Formula	Space group	System	Theory	Remark	Result	observed
ordered Hf₀.₅Zr₀.₅S₂	No. 11	two-dimensional (2D) nanosheet, 1L	r2SCAN+rVV10	-	conduction band minimum below the vacuum level 5.26 eV	-
LiCdPtSn	F-43m	(110) surface, 6.9 Å film	WC	-	E_vac − E_F 4.17 eV	-
TaNb3N4	P-6m2	(11-20) surface, 7.4 Å film	DFT (PBE)	-	E_surf 2.52 J/m2	-
1T-HfS₂	-	two-dimensional (2D) nanosheet, 2 ML	PBE0@PBE	-	conduction band minimum below the vacuum level 4.51 eV	-
Ba₂SrSi₆	No. 2	neutral Srᵢ center, supercell of 36 atoms	DFT (PBE)	-	DOS within ~0.4 eV of E_F 0.337 states/eV per atom	-
ordered Sn₀.₇₅Si₀.₂₅	No. 115	neutral Liᵢ center, 32-site supercell, μ_Sn at the Sn-rich limit	PET-OMAD-S (machine-learned potential)	-	ΔE_f -0.46 eV	-
(1 0 1)-oriented L10 NiFe surface	-	16.5 Å thick	DFT (PBE)	-	total magnetic moment per atom 1.66 μB/atom	-
ZrTiV₂Co₄Si₄	No. 6	-	MACE-MPA-0 (machine-learned potential)	-	formation energy per atom -0.72 eV/atom	-
(1 0 0)-oriented TiSiO₄ surface	No. 65	6.3 Å thick	DFT (PBE)	-	average nearest-neighbor distance 1.769 Å; distance between the top and bottom atomic planes of the slab 5.943 Å; closest atom–atom distance 1.666 Å	-
WMoSSe3	P3m1	Bi substituting for S, 1 in 4	PBE+D3(BJ)	-	substitution energy 2.53 eV	-
InGaPAs	No. 160	neutral P(Ga) center, 28-atom supercell, referenced to the pure elements	PBE+D3(BJ)	doubtful: it includes the strain energy of another functional's geometry	ΔE_f 2.26 eV	-
γ-LiAlO₂	-	neutral Alᵢ center, 32-atom supercell, referenced to the pure elements	DFT (PBEsol)	-	ΔE_f 4.51 eV	-
(101̄0)-oriented NiAl surface	No. 166	4.7 Å thick	DFT (PBEsol)	-	theoretical band gap E_g 0.00 eV	bulk NiAl (CsCl structure, Pm-3m): band gap 0 eV (metallic, no gap)
(1 0 0)-oriented TiCuAl₄ surface	No. 129	4.0 Å thick	PET-OMAD-S (machine-learned potential)	-	E_surf 1.21 J/m2	-
(0001)-oriented ilmenite-type LiNbO₃ surface	-	9.4 Å thick	DFT (PBEsol)	-	average nearest-neighbor distance 1.915 Å; distance between the top and bottom atomic planes of the slab 7.704 Å; closest atom–atom distance 1.882 Å	-
CdMg₂O₃	No. 146	-	r2SCAN meta-GGA	-	formation energy per atom -2.31 eV/atom	-
(0 0 1)-oriented fcc Rh surface	-	17.2 Å thick	MEAM (force field)	-	E_surf 2.91 J/m2	-
WC-type MoP	-	-	r2SCAN meta-GGA	-	DOS within ~0.2 eV of E_F 0.376 states/eV per atom; ⟨v_F⟩ 6.360 10⁵ m/s	-
Ba₄Si₃GeO₁₂	No. 1	-	vdW-DF-cx	-	harmonic mean of the directional hole effective masses 3.723 m0	-
Zr2SiGe	P21/m	-	PET-OMAD-S (machine-learned potential)	-	isotropic shear modulus μ (Hill approximation) 79.60 GPa; Young's modulus E in the Hill approximation 198.5 GPa; Hill-averaged Poisson ratio 0.247; longitudinal sound speed in the polycrystalline material 5.988 km s⁻¹; isotropic aggregate V_S 3.471 km s⁻¹; elastic Debye temperature θ_D 439.3 K	-
Hf₃Ge₂	No. 127	neutral V(Ge) center, supercell of 30 atoms	r2SCAN meta-GGA	-	mean outward displacement of first-shell atoms from the defect site -0.018 Å; maximum host-atom displacement 0.070 Å	-
Sr₂BN₂Br	No. 166	S(Br) center, 1/4 substitution	DFT-LDA	-	total spin moment per cell 1 μ_B; maximum site-projected spin moment 0.243 μ_B	-
TaAl₁₂	-	thin (001)-oriented layer, ~8 Å thick	r2SCAN meta-GGA	doubtful	DOS within ~0.2 eV of E_F 0.379 states/eV per atom	-
(0 0 1)-oriented MoSi2-type AlAu₂ surface	No. 139	17.5 Å thick	DFT (PBEsol)	-	E_vac − E_F 4.97 eV	-